We ran r2SCAN ΔSCF on r2SCAN+rVV10 geometries on a surface Y atom (bonded to 5 O, and to N of the adsorbate; 1.1 Å below the adsorbate-free surface's top heavy atom) beside the adsorbed product of the step OH* + aniline → NHPh* + H2O on hydroxylated (111) surface of bixbyite-type Y$_{2}$O$_{3}$ with a bridging OH coverage of 3.1 nm⁻² (0.52 nm⁻² coverage) (remark: its lab check passed, but had no case like this; the product may have lower forms; less sure for a transition metal in a compound) and found that its Y 3d5/2 CLS relative to the substrate component is 0.34 eV, its Y 3d5/2 core-level shift excluding final-state screening, relative to the same line of the substrate is 0.30 eV and its ΔBE_final(Y 3d5/2) vs. substrate peak is 0.04 eV.
We ran HSE06 ΔSCF on r2SCAN+rVV10 geometries on a Y atom (bonded to 6 N and 3 C) of gaseous tris(N,N'-diisopropylformamidinato)yttrium (Y(iPr-fmd)3) (isolated-molecule calculation) (remark: its lab check passed, but lacked some of these elements; less sure for a transition metal in a compound) and found that its core-level Y 3d5/2 binding-energy shift (relative to Y bonded to 15 C in gaseous YCp3) is -0.35 eV.